DFT results

Compound & Case & Theory & Remark & Valence band maximum below the vacuum level [eV] \\
\hline
Sb$_{2}$S$_{3}$ & two-dimensional crystal, +1% in-plane biaxial strain & SCAN & - & 6.11 \\
GeBi$_{2}$Te$_{4}$ & two-dimensional crystal, uniaxial strain ε$_{xx}$ = -1%, x ∥ shortest lattice vector & PBEsol & doubtful & 4.63 \\
NbWReS6 & sheet, -0.5% uniaxial strain in its plane, at right angles to a shortest lattice vector & PBE & - & 5.73 \\
SnGeSSe & sheet, +4% biaxial strain in its plane & PW91 & doubtful & 5.29 \\
Al$_{2}$SeS & two-dimensional crystal, +1.5% in-plane biaxial strain & r2SCAN+D4 & - & 6.21 \\
HfS$_{2}$ & two-dimensional crystal & r2SCAN & - & 6.75 \\
CdZnCl$_{4}$ & two-dimensional crystal & PBE & - & 8.00 \\
HfZrO$_{3}$Te & two-dimensional crystal, uniaxial strain ε$_{xx}$ = -1%, x ∥ shortest lattice vector & MS2 & doubtful & 5.26 \\